formula & space group & case & method & remark & result \\
\hline
CuPt-ordered GaAlAs$_{2}$ & - & As-site vacancy (V$_\text{As}$), position 3a, x/a = 0, y/b = 0, z/c = 0.62 & r2SCAN with HSE06 band edges & further charges may be stable & trap level E$_{t}$ − E$_{v}$ (3+/1+) 0.17 eV; trap depth E$_{c}$ − E$_{t}$ (3+/1+) 1.55 eV; trap level E$_{t}$ − E$_{v}$ (1+/1-) 0.78 eV; trap depth E$_{c}$ − E$_{t}$ (1+/1-) 0.94 eV; trap level E$_{t}$ − E$_{v}$ (1-/2-) 1.50 eV; trap depth E$_{c}$ − E$_{t}$ (1-/2-) 0.21 eV \\
hexagonal BN & - & substitutional Co on the B site (Co$_\text{B}$) & DD-RSH-CAM & - & trap level E$_{t}$ − E$_{v}$ (1-/2-) 6.60 eV; trap depth E$_{c}$ − E$_{t}$ (1-/2-) 0.13 eV \\
platinum tin sulfide (Pt$_{2}$SnS$_{6}$) & C2/m, #12 & substitutional Cl on the S site (Cl$_\text{S}$), 4i position, fractional coordinates 0.33, 0, 0.9 & r2SCAN+rVV10 with HSE06 band edges & further charges may be stable & trap level E$_{t}$ − E$_{v}$ (1+/0) 1.30 eV; trap depth E$_{c}$ − E$_{t}$ (1+/0) 0.63 eV \\
silver tantalum sulfide (Ag$_{3}$TaS$_{4}$) & P$\bar{4}$3m, #215 & Ag on the Ta site (Ag$_\text{Ta}$) & HSE06 & further charges may be stable & trap level E$_{t}$ − E$_{v}$ (1+/0) 0.05 eV; trap depth E$_{c}$ − E$_{t}$ (1+/0) 2.73 eV; trap level E$_{t}$ − E$_{v}$ (0/1-) 1.02 eV; trap depth E$_{c}$ − E$_{t}$ (0/1-) 1.76 eV; trap level E$_{t}$ − E$_{v}$ (1-/2-) 1.95 eV; trap depth E$_{c}$ − E$_{t}$ (1-/2-) 0.83 eV \\
H1 Mg1 N1 & P6/m, #175 & Mg-site vacancy (V$_\text{Mg}$) & HSE06 & - & trap level E$_{t}$ − E$_{v}$ (2+/1+) 1.17 eV; trap depth E$_{c}$ − E$_{t}$ (2+/1+) 2.34 eV \\
kesterite Ag$_{2}$ZnSiSe$_{4}$ & - & Se-site vacancy (V$_\text{Se}$) & DD-RSH-CAM & - & trap level E$_{t}$ − E$_{v}$ (2+/0) 0.89 eV; trap depth E$_{c}$ − E$_{t}$ (2+/0) 1.58 eV \\
silver tantalum oxide (Ag$_{2}$Ta$_{4}$O$_{11}$) & R$\bar{3}$c, #167 & substitutional C on the O site (C$_\text{O}$), Wyckoff position 36f (0.03, 0.28, 0.53) & HSE06 & further charges may be stable & trap level E$_{t}$ − E$_{v}$ (4+/2-) 2.44 eV; trap depth E$_{c}$ − E$_{t}$ (4+/2-) 1.69 eV \\
Ba1 Ge4 O9 & P321, #150 & H interstitial (H$_\text{i}$) & r2SCAN with HSE06 band edges & further charges may be stable & trap level E$_{t}$ − E$_{v}$ (1+/1-) 4.34 eV; trap depth E$_{c}$ − E$_{t}$ (1+/1-) 0.86 eV \\
CdZn3S4 & P-43m & Li on Cd's site & DD-RSH-CAM & - & trap level E$_{t}$ − E$_{v}$ (1+/1-) 0.74 eV; trap depth E$_{c}$ − E$_{t}$ (1+/1-) 2.86 eV \\
zircon-type HfSiO$_{4}$ & - & N–Si defect pair (N$_\text{O}$–Si$_\text{Hf}$) & HSE06 & - & trap level E$_{t}$ − E$_{v}$ (1-/2-) 5.51 eV; trap depth E$_{c}$ − E$_{t}$ (1-/2-) 1.73 eV; trap level E$_{t}$ − E$_{v}$ (2-/3-) 6.20 eV; trap depth E$_{c}$ − E$_{t}$ (2-/3-) 1.04 eV \\
As1 Cd1 Ge1 P1 & I2$_{1}$2$_{1}$2$_{1}$, #24 & substitutional Gd on the Cd site (Gd$_\text{Cd}$) & HSE06 & 4f levels left out & trap level E$_{t}$ − E$_{v}$ (1+/0) 1.05 eV; trap depth E$_{c}$ − E$_{t}$ (1+/0) 0.00 eV \\
lithium uranium oxide (Li$_{4}$UO$_{5}$) & I4/m, #87 & H interstitial (H$_\text{i}$) & HSE06 & - & trap level E$_{t}$ − E$_{v}$ (1+/0) 2.50 eV; trap depth E$_{c}$ − E$_{t}$ (1+/0) 1.53 eV \\
barium lanthanum niobium oxide (Ba$_{2}$LaNbO$_{6}$) & C2/m, #12 & La on the Ba site (La$_\text{Ba}$) & DD-RSH-CAM & further charges may be stable & trap level E$_{t}$ − E$_{v}$ (1+/0) 4.95 eV; trap depth E$_{c}$ − E$_{t}$ (1+/0) 0.79 eV \\
2H-MoTe$_{2}$ & P6$_{3}$/mmc, #194 & substitutional Ta on the Mo site (Ta$_\text{Mo}$) & r2SCAN+rVV10 with HSE06 band edges & - & trap level E$_{t}$ − E$_{v}$ (0/1-) 0.08 eV; trap depth E$_{c}$ − E$_{t}$ (0/1-) 1.11 eV \\
benitoite-type KMgP$_{3}$O$_{9}$ & - & K-site vacancy (V$_\text{K}$) & r2SCAN with HSE06 band edges & further charges may be stable & trap level E$_{t}$ − E$_{v}$ (0/1-) 1.63 eV; trap depth E$_{c}$ − E$_{t}$ (0/1-) 5.38 eV \\
Sb2O3 & Pccn & Eu on Sb's site & r2SCAN with HSE06 band edges & further charges may be stable & trap level E$_{t}$ − E$_{v}$ (0/1-) 1.52 eV; trap depth E$_{c}$ − E$_{t}$ (0/1-) 1.67 eV \\
RbLaW2O8 & C2/m & W on La's site & DD-RSH-CAM & - & trap level E$_{t}$ − E$_{v}$ (3+/2+) 3.54 eV; trap depth E$_{c}$ − E$_{t}$ (3+/2+) 3.16 eV; trap level E$_{t}$ − E$_{v}$ (2+/1+) 4.02 eV; trap depth E$_{c}$ − E$_{t}$ (2+/1+) 2.68 eV; trap level E$_{t}$ − E$_{v}$ (1+/0) 4.92 eV; trap depth E$_{c}$ − E$_{t}$ (1+/0) 1.78 eV \\
β-Ga$_{2}$O$_{3}$ & - & C–Hf defect pair (C$_\text{O}$–Hf$_\text{Ga}$) & PBE0 & C_O–Hf_Ga(+5) may not be converged; the host may rearrange around C_O–Hf_Ga(+3); the host may rearrange around C_O–Hf_Ga(+5) & trap level E$_{t}$ − E$_{v}$ (5+/3+) 2.26 eV \\
anorthite (CaAl$_{2}$Si$_{2}$O$_{8}$) & P$\bar{1}$, #2 & substitutional Li on the Ca site (Li$_\text{Ca}$), 2i position, fractional coordinates 0.19, 0.08, 0.08 & r2SCAN with HSE06 band edges & further charges may be stable & trap level E$_{t}$ − E$_{v}$ (0/1-) 1.85 eV; trap depth E$_{c}$ − E$_{t}$ (0/1-) 4.87 eV \\
magnesium oxide (MgO) & Fm$\bar{3}$m, #225 & B–F defect pair (B$_\text{Mg}$–F$_\text{O}$) & r2SCAN & B_Mg–F_O(-2) can rearrange into a lower defect; B_Mg–F_O can rearrange into a lower defect; at or just beyond a band edge in HSE06 & trap level E$_{t}$ − E$_{v}$ (1-/2-) 5.82 eV \\
As4 Be1 Ge2 Zn1 & I$\bar{4}$, #82 & substitutional Al on the Ge site (Al$_\text{Ge}$), Wyckoff site 2b, x = 0, y = 0, z = 0.5 & HSE06 & - & trap level E$_{t}$ − E$_{v}$ (0/1-) 0.03 eV; trap depth E$_{c}$ − E$_{t}$ (0/1-) 1.28 eV \\
BaSr2MgSi2O8 & P-3m1 & Co on Mg's site & r2SCAN with HSE06 band edges & further charges may be stable & trap level E$_{t}$ − E$_{v}$ (1+/0) 1.59 eV; trap depth E$_{c}$ − E$_{t}$ (1+/0) 5.07 eV; trap level E$_{t}$ − E$_{v}$ (0/1-) 4.58 eV; trap depth E$_{c}$ − E$_{t}$ (0/1-) 2.08 eV \\
baddeleyite-type HfO$_{2}$ & - & Al–Al defect pair (Al$_\text{Hf}$–Al$_\text{Hf}$) & HSE06 & - & trap level E$_{t}$ − E$_{v}$ (0/2-) 1.77 eV; trap depth E$_{c}$ − E$_{t}$ (0/2-) 3.91 eV \\
monoclinic ZrO$_{2}$ & P2$_{1}$/c, #14 & Na interstitial (Na$_\text{i}$) & r2SCAN with HSE06 band edges & further charges may be stable & trap level E$_{t}$ − E$_{v}$ (1+/0) 4.69 eV; trap depth E$_{c}$ − E$_{t}$ (1+/0) 0.51 eV \\
wurtzite AlN & P6$_{3}$mc, #186 & N on the Al site (N$_\text{Al}$) & DD-RSH-CAM & - & trap level E$_{t}$ − E$_{v}$ (3-/4-) 6.10 eV; trap depth E$_{c}$ − E$_{t}$ (3-/4-) 0.37 eV \\
lithium niobium oxide (LiNb$_{3}$O$_{8}$) & Cmcm, #63 & Li-site vacancy (V$_\text{Li}$) & HSE06 & - & trap level E$_{t}$ − E$_{v}$ (3+/1-) 1.08 eV; trap depth E$_{c}$ − E$_{t}$ (3+/1-) 3.07 eV \\
S1 Te1 Zn2 & Cm, #8 & Te on the Zn site (Te$_\text{Zn}$), position 2a, x/a = 0.23, y/b = 0, z/c = 0.75 & r2SCAN with HSE06 band edges & - & trap level E$_{t}$ − E$_{v}$ (2+/1+) 0.07 eV; trap depth E$_{c}$ − E$_{t}$ (2+/1+) 2.03 eV; trap level E$_{t}$ − E$_{v}$ (1+/0) 0.74 eV; trap depth E$_{c}$ − E$_{t}$ (1+/0) 1.36 eV; trap level E$_{t}$ − E$_{v}$ (0/1-) 1.21 eV; trap depth E$_{c}$ − E$_{t}$ (0/1-) 0.89 eV \\
Ca$_{2}$Mg(PO$_{4}$)$_{2}$·2H$_{2}$O & P$\bar{1}$, #2 & O-site vacancy (V$_\text{O}$), 2i position, fractional coordinates 0.07, 0.95, 0.28 & DD-RSH-CAM & further charges may be stable & trap level E$_{t}$ − E$_{v}$ (2+/0) 4.60 eV; trap depth E$_{c}$ − E$_{t}$ (2+/0) 5.31 eV \\
strontium calcium oxide (SrCa$_{3}$O$_{4}$) & Pm$\bar{3}$m, #221 & O interstitial (O$_\text{i}$) & HSE06 & further charges may be stable & trap level E$_{t}$ − E$_{v}$ (0/2-) 3.04 eV; trap depth E$_{c}$ − E$_{t}$ (0/2-) 1.98 eV \\
CdZnSe2 & I-42d & Ni on Zn's site & r2SCAN+rVV10 with HSE06 band edges & - & trap level E$_{t}$ − E$_{v}$ (1+/0) 0.29 eV; trap depth E$_{c}$ − E$_{t}$ (1+/0) 1.61 eV; trap level E$_{t}$ − E$_{v}$ (0/1-) 1.81 eV; trap depth E$_{c}$ − E$_{t}$ (0/1-) 0.09 eV \\
zinc beryllium sulfide (Zn$_{4}$BeS$_{5}$) & I$\bar{4}$m2, #119 & substitutional Li on the Zn site (Li$_\text{Zn}$), Wyckoff position 4e at (0, 0, 0.2) & r2SCAN with HSE06 band edges & further charges may be stable & trap level E$_{t}$ − E$_{v}$ (0/1-) 0.30 eV; trap depth E$_{c}$ − E$_{t}$ (0/1-) 3.45 eV \\
mercury beryllium sulfide (HgBeS$_{2}$) & Pna2$_{1}$, #33 & substitutional Eu on the Hg site (Eu$_\text{Hg}$) & HSE06 & - & trap level E$_{t}$ − E$_{v}$ (1+/0) 0.59 eV; trap depth E$_{c}$ − E$_{t}$ (1+/0) 1.98 eV \\